DFT results

At the r2SCAN meta-GGA level, BaCuP₂ (Cmcm) shows an abs. cross section per particle volume (small sphere in water, 400–700 nm) of 20 μm²/μm³ and an abs. cross section per particle volume (small sphere in water, 700–1350 nm) of 6.4 μm²/μm³.
According to r2SCAN meta-GGA, CuMn₃Ti₄ (Pmmm) has an abs. cross section per particle volume (small sphere in water, 400–700 nm) of 15 μm²/μm³ and an abs. cross section per particle volume (small sphere in water, 700–1350 nm) of 6.8 μm²/μm³.